Computed values

PBE+D3(BJ) run on BiSbTe3 (space group R3m), sheet, 3 layers (remark: doubtful) finished: ionization energy = 4.8 eV
PBE0@PBE run on wurtzite ZnS (10-10) surface (space group P63mc, hexagonal), 6.7 Å thick film finished: calculated band gap = 4.2 eV; vs expt.: bulk ZnS (2H, P63mc): band gap = 3.91 eV (2 K, gap at Gamma)
PET-OMAD-S (machine-learned potential) run on Pd4GeSi (100) surface (space group C2/m, monoclinic), 13.2 Å thick film (remark: doubtful) finished: surface energy = 1.1 J/m²
DFT-r2SCAN run on GaAl2In3S3Se3, two-dimensional (2D) nanosheet finished: mean distance to the nearest neighbour = 2.482 Å, height between the outermost atoms = 4.989 Å, lattice constant a = 6.609 Å, mean distance from Ga to its 4 nearest neighbours = 2.547 Å, mean distance from Al to its 4 nearest neighbours = 2.507 Å